Simulation summary

Compound & Symmetry & Functional & Maximum local moment m$_{max}$ [Bohr magnetons] & μ_0M_s [T] & FM stabilisation energy against the most favourable competing order [meV per magnetic atom] \\
\hline
MnTiF$_{6}$ (manganese hexafluorotitanate) & R-3, rhombohedral & r²SCAN+U & 4.25 & 0.00 & -1 \\